Computed values

At the PBEsol+SOC level, the (0001) surface of HoH3O3 (P63/m) (3.5 Å film) shows a γ_surf of 0.33 J m⁻².

At the HSE03 level, Ni incorporated on the Pd sublattice (NiPd) in tetragonal AlPdPt6 (#123) (sublattice concentration 1/4) shows a N(E) within ~0.4 eV of EF of 0.732 states/eV per atom.

According to TM, vanadium incorporated on the Sn sublattice in orthorhombic CaO6Sn2Sr (#31) (sublattice concentration 1/8) has a calculated electronic gap between occupied and empty levels of 0.686 eV.

At the r²SCAN+D3(BJ) level, a sheet of HfZr2S6 (P-31m) (2 layers) shows a calculated min. direct gap of 1.855 eV.

At the PBEsol level, α-lithium oxide shows a frequency of the highest optical mode at Γ in the computed cell of 728.6 1/cm.

According to PBEsol, orthorhombic Ca3P4Pd4Sr (#25) (remark: doubtful: the cell and its end members may not have kept one structure) has a ΔH_mix relative to CaPdP (Pmc21) and SrPdP (Pmc21) of 9.862 meV per atom.

According to GAM, Au incorporated on the Mg sublattice (AuMg) in orthorhombic MgO8Si2Zn3 (#44) (sublattice concentration 1/4) has a calculated widest band gap in the vicinity of the Fermi level of 2.216 eV and a calculated electronic gap between occupied and empty levels of 0.122 eV.

At the HSE12 level, a sheet of monoclinic S7SeSn2Zr2 (#6) (1L) shows a calculated electronic band gap of 1.41 eV.

According to HISS, trigonal CdS12Ta5 (#143) (well-separated dopants) has a N(E) within ~0.4 eV of EF of 0.260 states/eV per atom.

According to r²SCAN, monoclinic Ca2In3O8Sc (#8) has a volume per atom of 12.4 Å^3/atom.

At the rVV10 level, trigonal chromium selenide bromide (CrSeBr) (#156) shows an elastic stiffness c33 of 35.16 GPa, an elastic stiffness c44 of 8.10 GPa, a maximum site-projected spin moment of 3.013 Bohr magnetons, a MAE (positive for easy axis) of -0.012 meV per atom, a magnetocrystalline anisotropy energy density (positive for an easy axis) of -0.081 MJ/m³ and an orbital contribution to the magnetic moment of the most magnetic element of 0.003 Bohr magnetons.

According to PBEsol, Sc incorporated on the La sublattice (ScLa) (next to 3 H) in hexagonal FHLa2Se2 (#187) (sublattice concentration 1/8) has a calculated widest band gap in the vicinity of the Fermi level of 1.331 eV and a calculated electronic gap between occupied and empty levels of 1.331 eV.